## a-InGaZnO4, Ga atom (neighbours O at 1.81, 1.86 and 1.88 Å; H at 1.58 Å; nearest metal Ga at 3.17 Å; 1.58 Å from the defect) at an O vacancy holding one H (charge +1; as H on metal; the missing O was bonded to 1 In, 1 Ga and 1 Zn; nearest metals Ga at 1.8 Å, Zn at 2.1 Å, In at 2.4 Å, Zn at 3.0 Å and Ga at 3.5 Å)
LAK on r2SCAN geometries results
remark: such values missed their lab check; a learned potential made the glass; includes a lasting rearrangement of the glass
C_Q(⁷¹Ga): -12.6 MHz
η (EFG): 0.64